First-principles data

crystal, space group, system, functional, remark, highest zone-center phonon [cm⁻¹]
AlB2GaP4, "Amm2, no. 38", (001)-plane biaxial strain: -2%, HSE06, without LO-TO splitting, 715